DFT results

When a Br atom occupying an As lattice site in tetragonal CdAs₂ (space group No. 98) (1 in 16) is calculated with r2SCAN+D3(BJ), the substitution energy E_sub is 0.69 eV. When the (010) face of InAgMgSe3 (space group Cm, no. 8) (6.4-Å-thick slab) is calculated with LAK, the E_vac − E_CBM is 4.00 eV.